{"formula": "NbPdSi", "sg": "Pnma, No. 62", "xc": "GGA-PBEsol", "enthalpy of formation [eV per atom]": -0.77}
{"formula": "RuIr2Co2", "sg": "R-3m, No. 166", "case": "(0001) slab, 10.5 Å film", "xc": "r2SCAN meta-GGA", "work function [eV]": 5.52}
{"formula": "PtNiCu6", "sg": "C2/m, No. 12", "case": "(0 1 0) slab, 9.1 Å film", "xc": "r2SCAN meta-GGA", "calculated E_gap [eV]": 0.00}
{"formula": "Ir3Ni", "sg": "Pmmm", "case": "(110) surface, 8.7 Å film", "xc": "HSE06 hybrid DFT", "work function [eV]": 5.44}
{"formula": "V2MoFe", "sg": "Fm-3m", "case": "Mn substituting for Fe, 1 in 8", "xc": "GGA-PBEsol", "energy of substitution [eV]": -0.15}
{"formula": "SrZnAsF", "case": "(100)-oriented slab, about 8 Å thick", "xc": "HSEsol", "calculated lowest direct bandgap [eV]": 1.728}
{"formula": "BiTeS2O", "sg": "P4/nmm", "case": "(101) surface, 11.3 Å film", "xc": "r2SCAN meta-GGA", "remark": "doubtful", "DOS within ~0.2 eV of E_F [states/eV per atom]": 0.215}
{"formula": "Au", "sg": "R-3m, No. 166", "case": "(0001) slab, 21.4 Å film", "xc": "optPBE-vdW", "DOS within ~0.2 eV of E_F [states/eV per atom]": 0.311}
{"formula": "InSb3Te6", "sg": "Pm, No. 6", "xc": "rev-vdW-DF2", "volume [Å³/atom]": 32.3}
{"formula": "Zr2Rh2InGa", "sg": "Amm2, No. 38", "xc": "MVS", "DOS within ~0.4 eV of E_F [states/eV per atom]": 0.692}
{"formula": "K2Mn3S4", "sg": "P2/c, No. 13", "xc": "r2SCAN+rVV10", "remark": "not the ground state", "calculated largest gap near E_F [eV]": 1.155, "calculated energy separation between the highest filled and lowest empty states [eV]": 1.155}
{"formula": "Zr4AsSe2S3", "sg": "C2/m, No. 12", "xc": "SevenNet-0 (machine-learned potential)", "compression modulus [GPa]": 60}
{"formula": "GaAlB2P4", "sg": "Cm, No. 8", "case": "V_{P}^{0} defect (site 3 of 4), 32-atom cell, from the pure elements", "xc": "BLYP", "remark": "doubtful: it includes the strain energy of another functional's geometry", "defect formation energy [eV]": 3.43}
{"formula": "anti-bixbyite Zn3N2", "case": "Al_{Zn} defect, 1 in 24", "xc": "HSE06 hybrid DFT", "remark": "doubtful: it includes the strain energy of another functional's geometry", "energy of substitution [eV]": -1.48}
{"formula": "AgCu4", "sg": "C2/m, No. 12", "xc": "EAM (force field)", "volume [Å³/atom]": 13.0}
{"formula": "Bi2Al4O9", "sg": "Pbam", "case": "P substituting for O (site 2 of 4), 1 in 18", "xc": "optB88-vdW", "remark": "doubtful: the k-mesh, or the interpolation on it, may be too coarse", "total spin magnetic moment of the cell [Bohr magnetons]": 0.500, "largest on-site spin moment [Bohr magnetons]": 0.140}